DFT results

Q: What does r²SCAN+rVV10 give for MoO2Cl2 adsorbed on a full inhibitor layer of (dimethylamino)trimethylsilane (bound by SiMe3(NMe2) → SiC5H14N* + ½ H2; 2.0 per nm²) on bare tetragonal W2N(001), of the β-Mo2N type (1.46 nm² cell) (remark: its electronic state is in doubt; the slab has a lower form)?
A: The shortest distance from the molecule's Cl to the surface's W is 2.48 Å, the shortest distance from the molecule's O to the surface's W is 1.92 Å, the height of the precursor's Mo above the undisturbed layer's top heavy atom is -2.8 Å and the net Bader charge of the adsorbed molecule is -1.78 e.